With HSE06 + SOC, we obtain for electrons in X1 phase Y2SiO5 a S (900 K, doping 1e+18 cm⁻³) of -696 μV K⁻¹, a S (900 K, doping 1e+19 cm⁻³) of -498 μV K⁻¹, a S (900 K, doping 1e+20 cm⁻³) of -306 μV K⁻¹ and a S (900 K, doping 1e+21 cm⁻³) of -147 μV K⁻¹.
Calculations on Nb4AuIn (Cmmm) with PBEsol + SOC yield a λ of 0.44, a share of the total EPC constant due to the three lowest-frequency phonon branches of 14 %, a superconducting transition temperature of 0.64 K, a superconducting critical temperature Tc (anisotropic calculation) of 0.75 K, a superconducting transition temperature from the McMillan formula of 0.74 K and a Tc (Allen-Dynes) of 0.75 K.